α-cristobalite SiO2(101) with 4.9 single silanols per nm², surface O atom (bonded to H and Si, and to Hf of the adsorbate; level with the adsorbate-free surface's top heavy atom) beside the adsorbed product of the step O-Hf(NEtMe)3* + H → O-Hf(NEtMe)2(NMeCHMe)* + H2 (earlier: Hf(NEtMe)4 binds at O-H and loses NEtMe as HNEtMe), coverage 0.61 per nm² by r2SCAN on r2SCAN+rVV10 geometries (remark: the product may have lower forms) → Bader charge of O (ground state) -1.48 e
a single Cr adatom on Si(111), with one H on each top Si atom by HSE06+D3(BJ)//r2SCAN+rVV10 (remark: the same calculation in r2SCAN+rVV10 missed its lab check on metal adatoms; may depend on the cell and k-mesh) → adsorption energy from the free atom (negative if bound) -0.967 eV
bare (110) face of tungsten, reaction MoCl5 → MoCl4* + Cl* at a full inhibitor layer of trimethoxy(propyl)silane (bound by Si(nPr)(OMe)3 → SiC5H13O2* + CH2O* + ½ H2; 2.0 per nm²), 1.48 nm² periodic slab model by rev-vdW-DF2//r2SCAN+rVV10 (remark: not checked against measurements; an unconfirmed saddle; the reference layer relaxed to a lower form) → transition-state energy (relative to the separated reactants) -1.59 eV, activation barrier (from the adsorbed state) 0.79 eV, shift of the transition-state energy by the inhibitor (inhibited less uninhibited surface, each at its best site) 4.55 eV
an O vacancy near the interface of amorphous Al2O3 on amorphous InGaZn4O7, 0.4 Å into the amorphous Al2O3 from interface 2, at a site bonded to 2 Al + 1 In by DFT-HSE06 (remark: one site in one model; a metastable level; this method missed its lab check) → transition level above valence band of amorphous InGaZn4O7 (+1/0) 2.21 eV, transition level below conduction band of amorphous InGaZn4O7 (+1/0) 0.26 eV, transition level above valence band of amorphous Al2O3 (+1/0) 2.29 eV, transition level below conduction band of amorphous Al2O3 (+1/0) 3.14 eV
SiO₂/4H-SiC(112̄0) stack, C atom (bonded to 1 C at 1.47 Å and 3 Si at 1.79 to 1.82 Å; bonded to the added C; 7.3 Å into the 4H-SiC from the interface) at interstitial C (charge -2; 6.5 Å into the 4H-SiC from the interface) in a stack by r2SCAN ΔSCF on HSE06 geometries (remark: atoms' shifts narrowly missed their lab check; one small model of the interface) → core-level C 1s binding-energy shift (relative to the mean line inside the 4H-SiC without the defect) -1.74 eV
the reaction WO2F* → WOF* + O* on Si-terminated tetragonal WSi2(112) by harmonic transition-state theory on optB88-vdW//rev-vdW-DF2 (remark: the same calculation in rev-vdW-DF2 missed its lab check on barriers; the saddle has no imaginary mode on a rigid slab; the surface itself rearranges; the barrier may be too low, as DFT didn't follow the whole path) → log10 of the forward rate constant in s⁻¹ (200 °C) 1.3, log10 of the forward rate constant in s⁻¹ (300 °C) 3.3, log10 of the forward rate constant in s⁻¹ (400 °C) 4.7
zinc-blende ZnS(110), with one H2S for each top Zn, a third of them split into SH and H, etch step *Zn + *SH + HBr(g) → *Zn-Br + H2S(g) (HBr turning SH into H2S), 1.22 nm² cell by RPBE//r2SCAN+rVV10 (remark: not checked against measurements; a barrierless path may exist; the product is barely a minimum; the reference surface relaxed to a lower form; the saddle covers only part of the step) → reverse barrier (from the adsorbed products) 0.03 eV
H at the (101̄1)[12̄10] symmetric tilt grain boundary in hcp Ru, interstitial solute, 1.52×10¹⁴ atoms/cm² by PBEsol + Landauer transport (remark: the same calculation in r2SCAN missed its lab check on pure metals' clean boundaries) → specific resistance added to the clean boundary's 0.012 fΩ m², specific resistance 0.295 fΩ m², mean electron reflection probability 32.3 %, Landauer conductance per area 1.093 ×10¹⁵ S/m²
Rh [#225], substitutional Pb solute on the Rh site at a coherent (111) twin boundary by DFT-r2SCAN → Bader charge of Pb (on the site nearest the fault plane) 0.59 e, distance from Pb to its nearest atom (on the site nearest the fault plane) 2.749 Å, Bader charge of Pb (far from the fault) 0.60 e, distance from Pb to its nearest atom (far from the fault) 2.747 Å, relaxation volume (far from the fault) 8.2 Å³
Ag(111) at zero adsorbate coverage, etch step HBr(g) → Br (on 3 Ag) + H (on 3 Ag) (HBr breaking its H-Br bond), in-plane supercell area: 1.15 nm2 by r2SCAN+rVV10 → zero-point correction to the activation barrier (from the adsorbed state) -0.09 eV, zero-point correction to the transition-state energy (relative to the separated reactants) -0.11 eV, zero-point correction to the adsorption energy before reaction -0.02 eV, zero-point correction to the reaction energy (from the separated reactants to the product) 0.00 eV
ScRuSi [Pnma], averaged over orientations, single crystal with fully diffuse surfaces by r2SCAN + spin-orbit coupling + a Boltzmann size-effect model (remark: not checked against measurements; its bulk resistivity comes from a calculation that missed its lab check) → thin-film resistivity at 295 K (5 nm thick) 104 μΩ cm, thin-film resistivity at 295 K (10 nm thick) 95.3 μΩ cm, thin-film resistivity at 295 K (20 nm thick) 91.3 μΩ cm, thin-film resistivity at 295 K (50 nm thick) 89.0 μΩ cm
Ta(110) (clean surface), ordered monolayer of the phosphonic acid C4H11O3P (R-PO(OH)2 → RPO3H* + ½ H2, R = butyl), Γ = 3.72 molecules nm⁻², 2/cell by BEEF-vdW on rev-vdW-DF2 geometries (remark: this kind of calculation missed its lab check; such changes were mostly too negative) → change in work function on coating -2.33 eV
gaseous Zr(O)H2, name: dihydridooxozirconium by ωB97M-V//ωB97X-D3(BJ) → H 1s share of the orbital emptied by vertical ionization 66 %, Zr 4d share of the orbital emptied by vertical ionization 21 %, O 2p share of the orbital emptied by vertical ionization 9 %, root-mean-square radius of the orbital emptied by vertical ionization 1.8 Å
amorphous fluorinated silicon oxide (SiOF) with 7 at.% fluorine (simulation cell Si₃₆F₈O₆₈), reaction Si-O + HF → Si-F + H-O of one molecule with one Si-O bond, a single 1.63 Å bond, picked for its low product energy, between the attacked Si (bound to 4 O) and the leaving O (bound to 2 Si, bond angle 123°) by rev-vdW-DF2 on r2SCAN+rVV10 geometries (remark: the same calculation in r2SCAN+rVV10 missed its lab check on reaction energies; the glass is a bond-switching model) → reaction energy (from the free gas and the empty glass, negative if favourable) -0.61 eV
vapor-phase elimination of atomic F from RhF(NH₂) to give Rh(NH₂) by ωB97M-V//ωB97X-D3(BJ) (remark: not checked against measurements; a ground state's spin is unsure) → bond dissociation energy at 0 K 4.18 eV
Pd(allyl)(g) → Pd(g) + allyl(g) by r2SCAN-D4//ωB97X-D3(BJ) (remark: not checked against measurements) → bond dissociation energy at 0 K 1.98 eV
gaseous IrO2(OH), name: hydroxodioxoiridium by ωB97M-V//ωB97X-D3(BJ) → ground-state spin multiplicity 1
O vacancy in amorphous In–Zn–O with a cation ratio In:Zn of 1:3, E_F at the CBM, referenced to ½O₂ by DFT-HSE06 (remark: a learned potential made the glass; not checked against measurements) → standard deviation over samples of the lowest formation energy plus long-range migration barrier (charge +2) 0.31 eV
gas-phase reaction GaMeCl2 → GaCl2 + Me by r2SCAN-D4//PBE0-D3(BJ) (remark: not checked against measurements) → bond dissociation enthalpy at 298 K 291.6 kJ/mol
CaCd2 [P63/mmc], r2SCAN structure by PBEsol + Boltzmann transport with a constant relaxation time (remark: the same calculation in r2SCAN missed its lab check on Hall coefficients for a constant mean free path) → ordinary weak-field Hall coefficient at 295 K (negative if electron-like) (field along a) 5.02 ×10⁻¹⁰ m³/C, ordinary weak-field Hall coefficient at 295 K (negative if electron-like) (field along c) 2.33 ×10⁻¹⁰ m³/C, ordinary weak-field Hall coefficient at 295 K (negative if electron-like) (averaged over directions) 4.13 ×10⁻¹⁰ m³/C
amorphous InGaZnO4, O atom (neighbours Ga at 1.86 Å (which has 4 O), Zn at 1.91 Å (4 O), Ga at 1.93 Å (5 O); 2.43 Å from the defect) at interstitial H (charge 0; as H on metal; nearest metals Zn at 1.8 Å, Zn at 2.4 Å, Ga at 2.4 Å, In at 2.5 Å and In at 2.9 Å) by DFT-r2SCAN (remark: a learned potential made the glass; this form is never the stable one in HSE06) → isotropic ¹⁷O hyperfine coupling -25.5 MHz, principal ¹⁷O hyperfine value (smallest in size) -9.8 MHz, principal ¹⁷O hyperfine value (middle in size) -10.0 MHz, principal ¹⁷O hyperfine value (largest in size) -56.8 MHz
gaseous Al(CH3CH(CH2)CH3)2(dmap), 10 Pa in 100 Pa of N2, dmap: 1-dimethylamino-2-propoxide by unimolecular rate theory on ωB97M-V//PBE0-D3(BJ) (remark: this method missed its lab check on main-group rates) → log10 of the total one-step unimolecular decomposition rate in s⁻¹ (100 °C) -11.6, log10 of the total one-step unimolecular decomposition rate in s⁻¹ (200 °C) -6.4, log10 of the total one-step unimolecular decomposition rate in s⁻¹ (300 °C) -2.9, log10 of the total one-step unimolecular decomposition rate in s⁻¹ (400 °C) -0.5, temperature at which the total one-step unimolecular decomposition rate reaches 0.01 s⁻¹ 335 °C
SiO₂/Si(001), Si dangling bond (backed by three Si, a model of the Pb1 centre) with added NH2 near the interface, 0.7 Å from interface 2 on the Si side by DFT-r2SCAN (remark: one site in one model; shallow levels aren't counted; a lower structure may be missing) → stable charge across the gap of Si 0.00 e
layered hexagonal GaN (layers constrained to be planar) co-doped with 4.17% Mg on the cation sublattice and 4.17% O on the anion sublattice, stress-free, Ga₄₆Mg₂N₄₆O₂ SQS supercell, one configuration by HSE06 on r2SCAN+rVV10 geometries (remark: not checked against measurements) → highest filled level relative to the wurtzite phase's (aligned at the anions) 0.49 eV, lowest empty level relative to the wurtzite phase's (aligned at the anions) 0.04 eV
antipolar Pbca phase of ZrO₂ with Lu and Ta substituted on 12.5% and 12.5% of the cation sites, respectively, stress-free, Zr₂₄Lu₄Ta₄O₆₄ SQS supercell, one configuration by HSE06 on r2SCAN+rVV10 geometries (remark: not checked against measurements) → energy relative to the polar Pca21 phase -7.1 meV per formula unit
Al [#225], O–vacancy complex, O adjacent to 3 Al by DFT-r2SCAN (remark: rough, from a coarse k-mesh) → relaxation volume 3.8 Å³
bilayer van der Waals heterostructure of PtSe₂ on ZrS₂ in the antiparallel AbC BaC configuration, anion positions in capital letters, lowest plane first, strained to remove the lattice mismatch by DFT (LDA) (remark: not checked against measurements) → energy relative to AbC AcB stacking 22.78 meV per unit cell, interlayer spacing between the facing atomic planes 2.888 Å, electrostatic potential step (vacuum above minus below) -101.7 mV, interlayer shear mode of rigid layers 13.0 cm-1, interlayer breathing mode of rigid layers 31.4 cm-1
Cu [#225], cleavage along a (111) plane doped with Mn at Cu sites, Mn areal density 4.52 nm⁻², i.e. 1 per 4 in-plane primitive cells, uncharged cell, interlayer spacing 2.06 Å at the cut by DFT-r2SCAN (remark: not checked against measurements) → change in the rigid work of separation per Mn atom (from the pure crystal's) -0.13 eV, peak traction (in rigid separation) 21.6 GPa, relative change in the peak traction (from the pure crystal's) -3.1 %
wurtzite AlN with Sc on 25% of the cation sites, with the dopants filling whole columns along c, stress-free, Al36Sc12N48 cell by DFT (LDA) (remark: the same calculation in r2SCAN+rVV10 missed its lab check) → optical permittivity perpendicular to c 5.16, optical permittivity along c 5.39
gaseous WO2, name: tungsten dioxide by binary-encounter-Bethe (BEB) theory on Hartree-Fock orbitals with an ωB97M-V threshold (remark: not checked against measurements; Hartree-Fock's electronic state may differ from DFT's; spin-contaminated) → total electron-impact ionization cross section at 70 eV 7.18 Å², total electron-impact ionization cross section at 100 eV 7.19 Å², total electron-impact ionization cross section at 200 eV 6.02 Å², total electron-impact ionization cross section at 500 eV 3.72 Å², total electron-impact ionization cross section at 1000 eV 2.30 Å²
amorphous InGaZnO_x (In/Ga/Zn molar ratio 2/1/1), In atom (with a share of the trapped electrons; neighbours O at 2.15 and 2.55 Å; H at 2.34 Å; nearest metal Zn at 2.95 Å; 2.34 Å from the defect) at an O vacancy holding one H (charge -1; as H on metal; the missing O was bonded to 1 In, 1 Ga and 1 Zn; nearest metals In at 2.2 Å, In at 2.6 Å, Ga at 3.3 Å, Zn at 3.6 Å and Ga at 3.8 Å) by LAK ΔSCF on r2SCAN geometries (remark: not checked against measurements; a learned potential made the glass; it may ionize in a larger cell; metals trap two of the electrons, and in HSE06 such forms are almost never as stable as charge +1; includes a lasting rearrangement of the glass; without the cell's charged background, about 0.2 eV higher per unit of positive charge) → core-level In 3d binding-energy shift (relative to its element's mean in the defect-free film) -0.55 eV
Br/NbSi₂(101̄2) adlayer system with atomic Br on the Si termination, periodic surface cell of 1.53 square nanometres by r2SCAN+rVV10//rev-vdW-DF2 (remark: not checked against measurements; the surface itself rearranges; at best metastable in rev-vdW-DF2; may be far too high, as forms that rebuild the surface were set aside) → mean formation energy per adsorbate (11.1 per nm², against Br2(g)) -1.36 eV, mean formation energy per adsorbate (11.7 per nm², against Br2(g)) -1.19 eV